Simulation summary

r2SCAN meta-GGA predicts that the Σ5 (210)[001] symmetric tilt grain boundary in fcc Ir (pulled along its normal at 0 K with the lateral lattice held, 30-site bicrystal 3.9 Å across at its narrowest with boundaries 13 Å apart, 450 eV cutoff, strain counted from the clean bicrystal's length, tension positive) (remark: a rearranged structure's, as it has already given way in part) has a σ_n at ε = 7.5% of 29.0 GPa and a σ_n at ε = 8.25% of 31.0 GPa.
r2SCAN+rVV10 predicts that the reaction Si-O + HF → Si-F + H-O of one molecule with one Si-O bond in non-crystalline SiOₓ of composition x = 1.75 (Si₄₀O₇₀ cell) (at one 1.62 Å bond picked as typical, with the attacked Si bonded to 4 O, and the leaving O to 2 Si at an angle of 135° to the bond) (remark: the glass is a bond-switching model; the attacked bond doesn't fully break; a higher saddle may lie on the way) has a ΔE_ZPE at the TS (vs. free gas + empty glass) of 0.04 eV.
r2SCAN-D4/SMD//B3LYP-D4 gives the transformation of CH₃C(O)OOH plus Si(CH₃)(OSiH₃)₃ into CH₃COOH plus Si(OCH₃)(OSiH₃)₃ under aqueous conditions (undissociated molecules at 1 mol/L in pure water, no explicit solvent) (remark: checked against only a few measurements) a ΔG at 25 °C of -312.7 kJ/mol.
ωB97M-V//ωB97X-D3(BJ) gives the gas-phase dissociation Se(NEtMe)(OH) → Se(NEtMe) + OH (remark: not checked against measurements) a D_0 of 2.57 eV.
HSE06 hybrid DFT gives a Cr atom occupying a Si lattice site in 4H-CSi (P6₃mc) (4H polytype, charge -1, spin 3/2, on the quasi-cubic site of Si, about Cs symmetry) a combined contribution of all carbon atoms to the net spin magnetisation of -0.05 electrons, a combined contribution of all chromium atoms to the net spin magnetisation of 2.84 electrons and a combined contribution of all silicon atoms to the net spin magnetisation of 0.21 electrons.
r2SCAN meta-GGA predicts that interstitial O₂ in amorphous In-Ga-O (In:Ga = 2:1) (at a site beside a void where it rests at charge 0 as a triplet O2 molecule, with O bonded to Ga at 2.33 Å, and O bonded to In at 2.41 Å) (remark: a learned potential made the glass; not checked against measurements, and a related check on crystals missed; one site in one model; includes a lasting rearrangement of the glass) has a (0/-2) defect level below the bottom of the conduction band of 0.61 eV and a (-1/-2) defect level below the bottom of the conduction band of 0.33 eV.
r2SCAN meta-GGA gives F interstitial in amorphous In-Ga-O (In:Ga = 3:1) (charge -1, as a fluoride ion, with F bonded to Ga at 2.05 Å, Ga at 2.07 Å, In at 2.19 Å) (remark: a learned potential made the glass) a highest harmonic wavenumber of the defect with the host atoms frozen of 418 1/cm and a Bader partial charge on that fluorine of -0.80 e.
PBE0-D3(BJ)//ωB97X-D3(BJ) predicts that the gas-phase dissociative electron attachment e⁻ + Ga(C5Me5)Me2 → GaMe2 + C5Me5⁻ (remark: not checked against measurements) has a 0 K thermochemical limit for the reaction of 1.40 eV.
harmonic transition-state theory on RPBE//rev-vdW-DF2 predicts that the reaction MoO(NH2)(OH)* → MoO(H2O)(NH)* on Mo/N-terminated β-Mo2N(001) has a log10(k_1/s⁻¹), forward step, T = 200 °C of 3.7, a log10(k_1/s⁻¹), forward step, T = 300 °C of 5.5, a log10(k_1/s⁻¹), forward step, T = 400 °C of 6.7 and a log₁₀ of the backward rate constant k_b (s⁻¹) at 300 °C of 8.7.
rev-vdW-DF2 gives Ti(CH₃)Cl* on Si-terminated TiSi₂(021) (C49 phase, cell with a < c < b) a net adsorbate charge (Bader partitioning of the electron density) of 0.04 e, a work function change upon adsorption at one adsorbate per 1.36 nm² of -0.01 eV and a highest-frequency harmonic mode of the adsorbate of 2999 1/cm.
GGA-PBEsol predicts that cubic BeRh (Pm3̄m) (remark: not checked against measurements) has a squared Drude plasma energy of 76.0 eV².
scalar-relativistic Hartree-Fock predicts that an isolated neutral Be–F atom pair (lowest electronic state found, classical scattering by the repulsive part of the potential, by centre-of-mass energy) (remark: not checked against measurements) has a transport cross section at 100 eV of 1.17 Å², a transport cross section at 300 eV of 0.531 Å², a transport cross section at 1000 eV of 0.177 Å² and a transport cross section at 3000 eV of 0.0560 Å².
HSE06 on r2SCAN geometries predicts that an In atom (bonded to 5 O; 3.17 Å from the defect) at an O vacancy (charge 0; the missing O was bonded to 2 In, 1 Ga and 1 Zn; nearest metals In at 2.0 Å, In at 2.1 Å, Ga at 2.4 Å, Zn at 2.4 Å and In at 3.2 Å) in amorphous InGaZnO4 (remark: such values missed their lab check, which had only other elements; a learned potential made the glass) has an indium-115 quadrupolar coupling C_Q of -231 MHz.
r2SCAN meta-GGA gives cubic AlRh (Pm3̄m) a ⟨q_Bader⟩ (Rh) of -2.08 e and a ⟨q_Bader⟩ (Al) of 2.08 e.
HSE06 ΔSCF on r2SCAN geometries predicts that Sb on Si's site next to interstitial N in diamond cubic Si (Fd-3m) (charge +2, atom: Sb with 4 Si at 2.57 to 2.69 Å, part of the defect) (remark: such values missed their lab check, which had only other elements; one k-point can split like atoms by about 0.3 eV) has a Sb 3d core-level binding energy shift relative to substitutional Sb on the Si site in charge state +1 of 0.29 eV.
r2SCAN meta-GGA predicts that Au at the Cu/TiN coincidence phase boundary with (111) planes facing each other and N-terminated TiN (one solute atom per 0.66 nm², matched at 4:3 surface cells, rotated by 30°, TiN strained by -2.4% and -2.4%) (remark: not checked against measurements; an idealized interface, with no sites tried inside the TiN) has a segregation energy at the most stable site, relative to a substitutional site in bulk Cu (negative = favorable segregation) of 0.01 eV.
r2SCAN ΔSCF on r2SCAN+rVV10 geometries predicts that a surface Si atom (bonded to Si and 2 Ge, and to Zr of the adsorbate; 0.1 Å above the adsorbate-free surface's top heavy atom) beside the adsorbed product of the step Si-H* + Zr(NMe2)4 → Si-Zr(NMe2)3* + HNMe2 on (2×1)-reconstructed Si₀.₅Ge₀.₅(100) with each dimer atom capped by a single H (coverage 0.82 per nm²) (remark: its lab check passed, but had no case like this; one random arrangement of the alloy; the product may have lower forms) has a binding energy E_b of the silicon 2p3/2 level with respect to the vacuum level of the surface without adsorbates (calibrated to one measured line) of 103.53 eV, a Si 2p3/2 binding energy shift relative to the substrate peak of -0.42 eV, an initial-state component of the Si 2p3/2 binding energy shift with respect to the substrate line of -0.43 eV and a Si 2p3/2 XPS shift due to final-state effects, measured from the substrate's own peak of 0.01 eV.
B3LYP-D4/C-PCM with no outer waters predicts that the aqueous species Ga(C₃H₄N₂)(OH)(H₂O)₄²⁺ (octahedral, singlet, ligand bound by 1 ring N, protonated at ring N; ligand, in any protonation state: pyrazole) has a maximum harmonic vibrational wavenumber of 3815 1/cm.
r2SCAN+rVV10 gives an unsupported 5-cation-layer (111) slab cleaved from ferroelectric o-ZrO₂ (Pca21) (polar axis c, with 2 × (F⁻ added on the positive face and O replaced by F on the negative face) per 46 Å² cell) (remark: not checked against measurements) a ⟨M–F⟩ bond length of 2-coordinated F at the positive polar (P⁺) termination of 2.17 Å, a mean QTAIM charge of F with 2 nearest-neighbour cations at the polarisation's positive face of -0.79 e, a ⟨M–O⟩ bond length of 3-coordinated O at the positive polar (P⁺) termination of 2.16 Å, a mean QTAIM charge of O with 3 nearest-neighbour cations at the polarisation's positive face of -1.33 e, a ⟨M–O⟩ bond length of 4-coordinated O at the positive polar (P⁺) termination of 2.19 Å and a mean QTAIM charge of O with 4 nearest-neighbour cations at the polarisation's positive face of -1.34 e.
a collision-limit estimate on ωB97M-V//PBE0-D3(BJ) gives the gas-phase reaction [CdCl2]2 → 2 CdCl2 (remark: not checked against measurements) an upper-bound log10 k(p→∞) at 200 °C, with k in s⁻¹ of 6.0, an upper-bound log10 k(p→∞) at 300 °C, with k in s⁻¹ of 7.8 and an upper-bound log10 k(p→∞) at 400 °C, with k in s⁻¹ of 9.1.
r2SCAN+rVV10 on rev-vdW-DF2 geometries predicts that an ordered monolayer of the carboxylic acid C13H26O2 (R-COOH → RCOO* + ½ H2, R = dodecyl) on clean W(110) (3.54 molecules per nm², 1 per cell) (remark: not checked against measurements) has a work function of the unfunctionalized surface of 5.02 eV.
HSE06 hybrid DFT predicts that free-standing monolayer 1T-SnSe2 has a calculated band gap of 1.52 eV.
r2SCAN+rVV10 gives polar orthorhombic (Pca21) Hf₀.₅Zr₀.₅O₂ with Ga on 6.25% of the cation sites and compensating vacancies on 1.56% of the O sites ((001) film at 0% biaxial strain, one quasi-random Hf15Zr15Ga2O63 cell, uniform polarization reversal through the tetragonal structure) (remark: this method missed its lab check; real films switch at far lower fields) a theoretical intrinsic coercivity from the steepest slope of the polarization-reversal path, forward of 7.3 MV/cm and an intrinsic coercive field for backward switching, from the steepest slope of the energy path of 4.6 MV/cm.
harmonic transition-state theory on r2SCAN+rVV10//rev-vdW-DF2 gives the reaction Si3H8* → SiH3SiH2* + SiH3* on Mo/Si-terminated tetragonal MoSi2(110) (remark: the same calculation in rev-vdW-DF2 missed its lab check on barriers; an adsorbate has partly split; it probably has a faster way to split) a log10(k_1/s⁻¹), forward step, T = 200 °C of 10.9, a log10(k_1/s⁻¹), forward step, T = 300 °C of 11.1, a log10(k_1/s⁻¹), forward step, T = 400 °C of 11.3 and a log10(k_rev/s⁻¹) at 300 °C, per site at unit coverages of 10.4.